First-principles data

Sb-doped m-ZrO<sub>2</sub> (P21/c), 6.25 cat% Sb, with 1.56% compensating O vacancies (zero stress, one Zr<sub>30</sub>Sb<sub>2</sub>O<sub>63</sub> special quasirandom structure (SQS)) was studied in r²SCAN (remark: not checked against measurements), where its pseudocubic short-axis length equals 5.165 Å, its second-longest pseudocubic lattice parameter equals 5.250 Å and its long-axis lattice parameter of the pseudocubic cell equals 5.342 Å.
Within r²SCAN-D4//ωB97X-D3(BJ), the gas-phase dissociative electron attachment e⁻ + InMe(SH) → InMe + SH⁻ (remark: not checked against measurements) is found to have a minimum energy thermochemically required for the reaction at 0 K of -0.22 eV.